AgZnInSe3 [Cm], (010) surface, 6.2 Å film | PBEsol | ionization potential (IP) 5.46 eV